First-principles data

boron nitride, 2D slab, biaxial in-plane strain ε = +0.75%; Tersoff (force field); strain energy: 3.375 meV per atom; mean normal membrane stress (tension positive): 2.621 N/m
FeSi-type RuGe, -0.75% (001) biaxial strain; GGA-PBEsol; strain energy: 1.259 meV per atom; mean in-plane stress σ_∥ (positive = tensile): -1.907 GPa
ordered In0.25Ga0.75Sb in P-43m, cubic, -1.5% (111) biaxial strain; optB88-vdW (remark: doubtful: it includes the strain energy of another functional's geometry); strain energy: 4.100 meV per atom
MoCrNi2 in P4/mmm, +2.4% biaxial strain in the (001) plane, other dimensions held; PET-MAD-S 1.6 (machine-learned potential); strain energy: 22.38 meV per atom; mean in-plane stress σ_∥ (positive = tensile): 11.81 GPa
Ag2 Au1 Sn1 in Pmm2, orthorhombic, +1.6% (010) biaxial strain; PET-OMAD-S (machine-learned potential); strain energy: 2.438 meV per atom; mean in-plane stress σ_∥ (positive = tensile): 1.339 GPa
ordered Si1.5Ge1.5N4 in Cc, monoclinic, strained +3.6% in shear between [001] and [010]; r2SCAN+rVV10; strain energy: 5.325 meV per atom; shear stress σ_s: 4.185 GPa
SnAl2 in Immm, +1.6% biaxial strain in the (010) plane, other dimensions held; GGA-PBE (remark: doubtful); strain energy: 4.321 meV per atom
gallium(II) sulfide in P-6m2, hexagonal, +3% (0001) biaxial strain, out-of-plane dimension fixed; CHGNet 0.3.0+D3(BJ) (machine-learned potential); strain energy: 12.83 meV per atom; mean in-plane stress σ_∥ (positive = tensile): 2.878 GPa
Mg3Zn5SSe7 in Pm, -3% biaxial strain in the (010) plane; PET-OMat-S (machine-learned potential); strain energy: 13.32 meV per atom; mean in-plane stress σ_∥ (positive = tensile): -2.926 GPa
ordered In0.8Al0.2As in R3m, rhombohedral, strained +3% in shear between [0001] and [1-100]; GGA-PBEsol; strain energy: 1.845 meV per atom; shear stress σ_s: 0.721 GPa
stannite Cu2HgSnSe4 in I-42m, tetragonal, strained +3% in shear between [100] and [001]; r²SCAN; strain energy: 2.042 meV per atom; shear stress σ_s: 0.893 GPa
ordered Ge0.25Si0.75O2 in P2/m, monoclinic, ε = -3.6% along [100], all other strain components zero; rev-vdW-DF2; strain energy: 14.17 meV per atom; uniaxial tensile stress (negative in compression): -14.86 GPa